Computed values

According to DFT-r2SCAN, Ca₃Zn₃In₈ in Immm, no. 71 has an absorption of a small sphere in water (400 to 700 nm) of 11 μm²/μm³ and an absorption of a small sphere in water (700 to 1350 nm) of 3.3 μm²/μm³. According to r2SCAN+rVV10, RbLiThS3 in Cmcm has an electrons per atom (filled shells, Rb 4p) of 6.0, a band centre from the valence band top (filled shells, Rb 4p) of -9.54 eV, an electrons per atom (filled shells, Th 6d) of 2.3, an electrons per atom (filled shells, Th 5f) of 0.7, a band centre from the valence band top (filled shells, Th 5f) of -0.70 eV and an electrons per atom (filled shells, S 3p) of 4.9. At the r2SCAN+rVV10 level, C6H9IS3 in P-1 shows a field gradient Vzz (I) of -2.79 ×10²¹ V/m², a field gradient's asymmetry (I) of 0.36, a quadrupole coupling size (I) of 46.5 MHz and a highest NQR line (I) of 13.6 MHz. At the DFT-r2SCAN level, Sc₄TiAs₅ in I4/m, no. 87 shows a band centre from the Fermi level (filled shells, As 4p) of -3.15 eV. According to r2SCAN+rVV10 shifted to the HSE06 gap, Ba₃PbUS₆ in R3̄c, no. 167 has a refractive index at 589 nm (across c) of 2.36 and a refractive index at 589 nm (along c) of 2.49. At the DFT-r2SCAN level, CoGe2 in Pnnm shows a log moment slope with log volume of 1.87 and a hydrostatic bulk modulus of 103 GPa. At the DFT-r2SCAN level, divanadium trisulfide in P2₁/c, no. 14 shows a volume of 17 Å³ per atom. At the DFT-r2SCAN level, Mg₅Au₄Al in P4/mmm, no. 123 shows a states at Fermi level with spin-orbit coupling of 0.30 per eV per atom. According to DFT-r2SCAN, MnRhCuAu in I4̄m2, no. 119 has a mean Bader charge (Mn) of 0.95 e, a mean Bader charge (Rh) of -0.44 e, a mean Bader charge (Cu) of 0.18 e and a mean Bader charge (Au) of -0.69 e. According to DFT-r2SCAN, Ag₈GaAl₄ in Amm2, no. 38 has a reflectance (450 nm) of 67 %, a reflectance (550 nm) of 65 %, a reflectance (633 nm) of 68 % and a reflectance (650 nm) of 67 %. At the DFT-r2SCAN level, BaHg2TcF8 in P-1 shows a nearest neighbours (Tc–F) of 1.93 Å, a nearest neighbours (Hg–F) of 2.10 Å and a nearest neighbours (Ba–F) of 2.73 Å. At the DFT-r2SCAN level, K2CdSi in Cmcm shows an electron mass (along c) of 0.32 m_e, an electron mass (along a) of 0.66 m_e and an electron mass (along b) of 1.8 m_e. According to DFT-r2SCAN, Cu₃Zn₂Al in Cmmm, no. 65 has a wavelength (dip in reflectance) of 660 nm and a reflectance (dip in reflectance) of 41 %. At the DFT-r2SCAN level, Ti₂Co₂Ga in Immm, no. 71 shows an interband ε2 (3 eV) of 20 and an interband ε2 (5 eV) of 9.0. According to DFT-r2SCAN, BaYPd₂As₂ in P3̄m1, no. 164 has a field gradient Vzz (Ba) of -7.36 ×10²¹ V/m², a field gradient's asymmetry (Ba) of 0.00, a quadrupole coupling size (Ba) of 42.0 MHz, a highest NQR line (Ba) of 21.0 MHz, a field gradient Vzz (Y) of 0.30 ×10²¹ V/m² and a field gradient's asymmetry (Y) of 0.00. According to r2SCAN+rVV10 shifted to the HSE06 gap, C5H9LiO2 in P21/c has an onset of direct absorption at 1 per μm of 7.18 eV, a calculated onset above band gap of 0.10 eV, an onset of direct absorption at 10 per μm of 7.34 eV, a direct absorption at 589 nm of 0.00 per μm and an efficiency of an ideal solar cell 0.5 μm thick by direct absorption of 0.0 %.